Calculated properties

With ωB97M-V/SMD//B3LYP-D4 with 12 explicit outer waters and a learned potential's vibrations, we obtain for the aqueous conversion of [Ce(C4H4O6)(OH)(H2O)4]⁺ (dodecahedral, singlet, ligand bound by 1 alcohol OH and 2 carboxyl O, protonated at alcohol O and coordinated alcohol O) to [Ce(C4H4O6)(OH)(H2O)5]⁺ (dodecahedral, singlet, ligand bound by 1 alcohol O and 1 carboxyl O, protonated at alcohol O and carboxyl O) (balanced by liquid water; ligand, in any protonation state: L-tartrate) (remark: not checked against measurements; unsure by about 10 kJ/mol) a standard Gibbs energy change at 25 °C of 22.0 kJ/mol. Calculations on the aqueous conversion of [WF2(OH)3(H2O)]⁻ (octahedral, triplet) to [WF2(OH)3]⁻ (trigonal bipyramidal, triplet) (water gained or lost referenced to the liquid) with PBE0-D3(BJ)/SMD//B3LYP-D4 with no outer waters (remark: not checked against measurements) yield a standard Gibbs energy change at 25 °C of -6.8 kJ/mol. Calculations on the aqueous conversion of [MoO2(C6H4O2)(C6H5O2)(H2O)]⁻ (distorted octahedral, singlet, ligand bound by 3 phenolic O, protonated at phenolic O) to [MoO(C6H4O2)2(OH)]⁻ (octahedral, singlet, ligand bound by 4 phenolic O) (balanced by liquid water; ligand, in any protonation state: catecholate) with LC-ωPBE-D3(BJ)/SMD//B3LYP-D4 with no outer waters (remark: not checked against measurements) yield a standard Gibbs energy change at 25 °C of 20.3 kJ/mol. Calculations on the aqueous conversion of [Cu(C5H10NO2S)(H2O)3]⁺ (octahedral, doublet, ligand bound by 1 amine N, 1 carboxyl O and 1 thioether S) to [Cu(C5H10NO2S)(H2O)3]⁺ (square pyramidal, doublet, ligand bound by 1 amine N and 1 carboxyl O) (ligand, in any protonation state: L-methioninate) with ωB97M-V/SMD//B3LYP-D4 with 12 explicit outer waters and a learned potential's vibrations (remark: not checked against measurements; unsure by about 10 kJ/mol) yield a standard Gibbs energy change at 25 °C of 29.0 kJ/mol. With PBE0-D3(BJ)/SMD//B3LYP-D4 with no outer waters, we obtain for the aqueous conversion of [Ti(SO4)(H2O)5]⁺ (octahedral, doublet, ligand bound by 1 sulfuryl O) to [Ti(SO4)(H2O)4]⁺ (octahedral, doublet, ligand bound by 2 sulfuryl O) (balanced by liquid water; ligand, in any protonation state: sulfate) (remark: not checked against measurements) a standard Gibbs energy change at 25 °C of 12.7 kJ/mol. Calculations on the aqueous conversion of [Zn(C7H4O3)(H2O)4] (octahedral, singlet, ligand bound by 1 carboxyl O and 1 phenolic O) to [Zn(C7H4O3)(H2O)3] (trigonal bipyramidal, singlet, ligand bound by 1 carboxyl O and 1 phenolic O) (balanced by liquid water; ligand, in any protonation state: salicylate) with ωB97M-V/SMD//B3LYP-D4 with no outer waters (remark: not checked against measurements) yield a standard Gibbs energy change at 25 °C of -1.1 kJ/mol. Calculations on the aqueous conversion of [Ce(C2H6O2)(H2O)6]³⁺ (distorted square antiprismatic, doublet, ligand bound by 2 alcohol OH, protonated at coordinated alcohol O ×2) to [Ce(C2H6O2)(H2O)7]³⁺ (square antiprismatic, doublet, ligand bound by 1 alcohol OH, protonated at alcohol O and coordinated alcohol O) (balanced by liquid water; ligand, in any protonation state: ethylene glycol) with r2SCAN-D4/SMD//B3LYP-D4 with no outer waters (remark: not checked against measurements; Ce's f orbital was held fixed, which can move it by several kJ/mol) yield a standard Gibbs energy change at 25 °C of 8.9 kJ/mol. Calculations on the aqueous conversion of [TiO(C3H4O3)(OH)2]²⁻ (distorted trigonal bipyramidal, singlet, ligand bound by 1 alcohol O and 1 carboxyl O) to [Ti(C3H4O3)(OH)4]²⁻ (octahedral, singlet, ligand bound by 1 alcohol O and 1 carboxyl O) (balanced by liquid water; ligand, in any protonation state: L-lactate) with r2SCAN-D4/SMD//B3LYP-D4 with no outer waters (remark: not checked against measurements) yield a standard Gibbs energy change at 25 °C of 6.8 kJ/mol. Calculations on the aqueous conversion of [WO(C7H4O3)(OH)2(H2O)] (distorted octahedral, singlet, ligand bound by 1 carboxyl O and 1 phenolic O) to [WO2(C7H5O3)(OH)] (square pyramidal, singlet, ligand bound by 1 carboxyl O and 1 phenolic O, protonated at carboxyl O) (balanced by liquid water; ligand, in any protonation state: salicylate) with ωB97M-V/SMD//B3LYP-D4 with no outer waters (remark: not checked against measurements) yield a standard Gibbs energy change at 25 °C of 7.4 kJ/mol. Calculations on the aqueous conversion of [Sc(H3SiO4)(OH)(H2O)4]⁺ (octahedral, singlet, ligand bound by 1 O, protonated at O ×3) to [Sc(H3SiO4)(OH)(H2O)5]⁺ (capped octahedral, singlet, ligand bound by 1 O, protonated at O ×3) (balanced by liquid water; ligand, in any protonation state: silicate) with ωB97M-V/SMD//B3LYP-D4 with 12 explicit outer waters and a learned potential's vibrations (remark: not checked against measurements; unsure by about 10 kJ/mol) yield a standard Gibbs energy change at 25 °C of 17.0 kJ/mol. Calculations on the aqueous conversion of [Ba(HO2)(OH)(H2O)6] (distorted square antiprismatic, singlet, ligand bound by 1 OH, protonated at coordinated O) to [Ba(HO2)(OH)(H2O)5] (dodecahedral, singlet, ligand bound by 1 O and 1 OH, protonated at coordinated O) (balanced by liquid water; ligand, in any protonation state: peroxide) with ωB97M-V/SMD//B3LYP-D4 with no outer waters (remark: not checked against measurements) yield a standard Gibbs energy change at 25 °C of -11.0 kJ/mol. Calculations on the aqueous conversion of [Ce(C6H5O7)(OH)(H2O)4]⁻ (distorted dodecahedral, doublet, ligand bound by 1 alcohol OH and 2 carboxyl O, protonated at coordinated alcohol O) to [Ce(C6H5O7)(OH)(H2O)3]⁻ (pentagonal bipyramidal, doublet, ligand bound by 1 alcohol OH and 2 carboxyl O, protonated at coordinated alcohol O) (balanced by liquid water; ligand, in any protonation state: citrate) with ωB97M-V/SMD//B3LYP-D4 with no outer waters (remark: not checked against measurements) yield a standard Gibbs energy change at 25 °C of -7.7 kJ/mol.